* GaV4C3 (space group P6_3/mmc), (10-10)-oriented surface, slab: large: RPBE adsorption energy of H by RPBE -0.25 eV
* Ca2ZrO4 (space group P4122): RPBE (remark: +0.17 eV on another face) adsorption energy of H by RPBE 0.60 eV
* YHf3N4 (space group P63/mmc): RPBE adsorption energy of H by RPBE -1.09 eV
* PtCo7 (space group Fm-3m), (111)-oriented surface, slab: large: RPBE adsorption energy of H by RPBE -0.52 eV, adsorption energy of S by RPBE -1.861 eV, adsorption energy of H less that of S by RPBE 1.34 eV